First-principles data

crystal  space group  theory  vibrational Helmholtz free energy at 50 K [meV/atom]  vibrational Helmholtz free energy at 100 K [meV/atom]  vibrational Helmholtz free energy at 200 K [meV/atom]  vibrational Helmholtz free energy at 298 K [meV/atom]  vibrational Helmholtz free energy at 600 K [meV/atom]  vibrational Helmholtz free energy at 1000 K [meV/atom]
FeCo2F6  P4_2/mnm  r2SCAN+U  49  47  36  16  -87  -280
CoZnCa3O6  C2/c  r2SCAN+U  61  60  52  35  -52  -223
NH4CsF2  Pnma  DFT-r2SCAN  183  180  167  149  68  -81
BaCo(PO4)2  R-3  r2SCAN+U  89  87  79  65  -9  -160
BiSrF7  P2_1/m  DFT-r2SCAN  48  45  30  7  -105  -310
AlMgON  Pca2_1  DFT-r2SCAN  87  86  82  72  11  -124
Eu2O3  C2/m  DFT-r2SCAN  48  45  32  10  -99  -300
Cu3NiF6  P-1  r2SCAN+U  44  40  24  -2  -121  -337
NiYP  P6_3/mmc  DFT-r2SCAN  38  36  21  -4  -123  -338
AlZr3N  Cmcm  DFT-r2SCAN  47  45  33  12  -94  -291
GaNaTe2  I4/mcm  r2SCAN+rVV10  19  12  -16  -57  -224  -506
Zn2Ba2As3  C2/m  r2SCAN+rVV10  22  16  -9  -45  -202  -469